[r2SCAN] PbNb2O6 [Pmma], on the lattice of BaNb2O6: onset energy of strong light absorption (abs. coeff. 10/μm) = 3.207 eV, reflectance (589 nm) = 20.22 %, RI at 589 nm = 2.634, 589 nm extinction coefficient = 0.000, RI at 193 nm = 1.583, 193 nm extinction coefficient = 1.529; vs observed: unstrained PbNb2O6 (changbaiite, R3m): refractive index = 2.485 (at 589 nm, in the basal plane)
[MVS] Ru2As3Bi [Pm]: onset energy of strong light absorption (abs. coeff. 10/μm) = 1.095 eV, reflectance (589 nm) = 46.50 %, RI at 589 nm = 4.847, 589 nm extinction coefficient = 1.432, RI at 193 nm = 1.291, 193 nm extinction coefficient = 2.640
[PBEsol] CsLa₂O₄Rb [P-6m2, no. 187], -3% strain applied along the [1-100] axis: onset energy of strong light absorption (abs. coeff. 10/μm) = 4.176 eV, reflectance (589 nm) = 13.31 %, RI at 589 nm = 2.149, 589 nm extinction coefficient = 0.000, RI at 193 nm = 2.181, 193 nm extinction coefficient = 1.048
[r2SCAN] AgAlSe₄Ti [I-4, no. 82]: onset energy of strong light absorption (abs. coeff. 10/μm) = 1.937 eV, reflectance (589 nm) = 35.28 %, RI at 589 nm = 3.666, 589 nm extinction coefficient = 0.941, RI at 193 nm = 1.885, 193 nm extinction coefficient = 1.459
[r2SCAN] BrN₃Pb [P2₁/m, no. 11], lattice fixed to that of PbN₃Cl: onset energy of strong light absorption (abs. coeff. 10/μm) = 3.332 eV, reflectance (589 nm) = 20.64 %, RI at 589 nm = 2.665, 589 nm extinction coefficient = 0.000, RI at 193 nm = 1.804, 193 nm extinction coefficient = 1.825
[HSE06] HfMgO₄Zn [Cm, no. 8]: onset energy of strong light absorption (abs. coeff. 10/μm) = 6.292 eV, reflectance (589 nm) = 8.394 %, RI at 589 nm = 1.816, 589 nm extinction coefficient = 0.000, RI at 193 nm = 2.260, 193 nm extinction coefficient = 0.175
[B3LYP] Hf₂K₂O₅ [C2/m, no. 12]: onset energy of strong light absorption (abs. coeff. 10/μm) = 7.136 eV, reflectance (589 nm) = 6.882 %, RI at 589 nm = 1.711, 589 nm extinction coefficient = 0.000, RI at 193 nm = 2.049, 193 nm extinction coefficient = 0.021
[PBEsol] orthorhombic CsPbBr3 [Pnma], -0.8% uniaxial strain along [010]: onset energy of strong light absorption (abs. coeff. 10/μm) = 3.665 eV, reflectance (589 nm) = 15.68 %, RI at 589 nm = 2.311, 589 nm extinction coefficient = 0.000, RI at 193 nm = 1.138, 193 nm extinction coefficient = 0.800
[r2SCAN] Ca₂I₂MgO₂ [C2/m, no. 12]: onset energy of strong light absorption (abs. coeff. 10/μm) = 4.896 eV, reflectance (589 nm) = 12.17 %, RI at 589 nm = 2.071, 589 nm extinction coefficient = 0.000, RI at 193 nm = 2.787, 193 nm extinction coefficient = 1.468
[QSGW] In₂O₆PbZr [R3, no. 146], lattice fixed to that of Sc₂PbZrO₆: onset energy of strong light absorption (abs. coeff. 10/μm) = 5.128 eV, reflectance (589 nm) = 12.52 %, RI at 589 nm = 2.095, 589 nm extinction coefficient = 0.000, RI at 193 nm = 2.500, 193 nm extinction coefficient = 0.541
[OFR2] AgBaO₄P [P-42c, no. 112]: onset energy of strong light absorption (abs. coeff. 10/μm) = 5.368 eV, reflectance (589 nm) = 7.933 %, RI at 589 nm = 1.784, 589 nm extinction coefficient = 0.000, RI at 193 nm = 2.106, 193 nm extinction coefficient = 0.582
[TM] Mg2PbZnTe4 [Pm]: onset energy of strong light absorption (abs. coeff. 10/μm) = 2.001 eV, reflectance (589 nm) = 34.76 %, RI at 589 nm = 3.755, 589 nm extinction coefficient = 0.642, RI at 193 nm = 1.210, 193 nm extinction coefficient = 2.132
[SCAN+rVV10] CaFH [F-43m, no. 216]: onset energy of strong light absorption (abs. coeff. 10/μm) = 5.483 eV, reflectance (589 nm) = 6.478 %, RI at 589 nm = 1.683, 589 nm extinction coefficient = 0.000, RI at 193 nm = 1.677, 193 nm extinction coefficient = 0.688
[PBEsol] O₃Te [P6₃22, no. 182]: onset energy of strong light absorption (abs. coeff. 10/μm) = 2.493 eV, reflectance (589 nm) = 18.66 %, RI at 589 nm = 2.494, 589 nm extinction coefficient = 0.239, RI at 193 nm = 2.522
[PBE0] Be₃S₃TeZn [Pm, no. 6]: onset energy of strong light absorption (abs. coeff. 10/μm) = 5.146 eV, reflectance (589 nm) = 16.72 %, RI at 589 nm = 2.384, 589 nm extinction coefficient = 0.000, RI at 193 nm = 3.467, 193 nm extinction coefficient = 0.978
[r²SCANh] GeHfO₄ [Cmmm, no. 65], (100)-plane biaxial strain: -1.2%: onset energy of strong light absorption (abs. coeff. 10/μm) = 6.395 eV, reflectance (589 nm) = 11.18 %, RI at 589 nm = 2.004, 589 nm extinction coefficient = 0.000, RI at 193 nm = 2.479, 193 nm extinction coefficient = 0.158
[TPSSh] BaZn2As2 [P-3m1]: onset energy of strong light absorption (abs. coeff. 10/μm) = 1.986 eV, reflectance (589 nm) = 40.16 %, RI at 589 nm = 4.317, 589 nm extinction coefficient = 0.765, RI at 193 nm = 1.427, 193 nm extinction coefficient = 2.428
[r2SCAN] Se₂Ti [Pbcn, no. 60], lattice fixed to that of PbSe₂: onset energy of strong light absorption (abs. coeff. 10/μm) = 1.091 eV, reflectance (589 nm) = 38.16 %, RI at 589 nm = 2.991, RI at 193 nm = 1.134, 193 nm extinction coefficient = 0.794; vs observed: unstrained Se2Ti (P-3m1): refractive index = 5.92
[mBJ] CuGaO2 [Pna21]: onset energy of strong light absorption (abs. coeff. 10/μm) = 2.552 eV, reflectance (589 nm) = 13.31 %, RI at 589 nm = 2.075, 589 nm extinction coefficient = 0.346, RI at 193 nm = 1.772, 193 nm extinction coefficient = 0.501
[r2SCAN] GeLi₈O₈Sn [Amm2, no. 38]: onset energy of strong light absorption (abs. coeff. 10/μm) = 4.605 eV, reflectance (589 nm) = 7.711 %, RI at 589 nm = 1.769, 589 nm extinction coefficient = 0.000, RI at 193 nm = 1.904, 193 nm extinction coefficient = 0.313
[HSE06+D3] AlClS [R3m, no. 160], -0.8% strain applied along the [11-20] axis: onset energy of strong light absorption (abs. coeff. 10/μm) = 6.131 eV, reflectance (589 nm) = 10.07 %, RI at 589 nm = 1.930, 589 nm extinction coefficient = 0.000, RI at 193 nm = 2.725, 193 nm extinction coefficient = 0.274
[HSE12] Al₃AuIn₂Se₈ [P-4, no. 81], lattice fixed to that of AgAl₃In₂Se₈: onset energy of strong light absorption (abs. coeff. 10/μm) = 3.381 eV, reflectance (589 nm) = 21.97 %, RI at 589 nm = 2.763, 589 nm extinction coefficient = 0.052, RI at 193 nm = 2.615, 193 nm extinction coefficient = 1.493
[r2SCAN] AgCa₂Cl₆Li [R3, no. 146], P = 2 GPa: onset energy of strong light absorption (abs. coeff. 10/μm) = 5.645 eV, reflectance (589 nm) = 8.504 %, RI at 589 nm = 1.823, 589 nm extinction coefficient = 0.000, RI at 193 nm = 2.169, 193 nm extinction coefficient = 0.279
[PBEsol] Cs₃F₆In [I4/mmm, no. 139], lattice fixed to that of Cs₃TlF₆: onset energy of strong light absorption (abs. coeff. 10/μm) = 6.121 eV, reflectance (589 nm) = 4.647 %, RI at 589 nm = 1.550, 589 nm extinction coefficient = 0.000, RI at 193 nm = 1.837, 193 nm extinction coefficient = 0.227